Q: What does Boltzmann equation in the hybrid HSE06 give for orthorhombic LiNiMnO4 (Imma) (temperature: 300)?
A: The mean relative phonon linewidth at room temperature (BTE, HSE06) is 0.71 % and the relative weight of the Wigner coherence term in κ_lat at room temperature (BTE with the HSE06 hybrid functional) is 1.62 %.

Task: estimate the Boltzmann equation in the hybrid HSE06 result for cubic K3SbS3 (potassium thioantimonite) (P2_13).
Answer: mean relative phonon linewidth at room temperature (BTE, HSE06) 10.23 %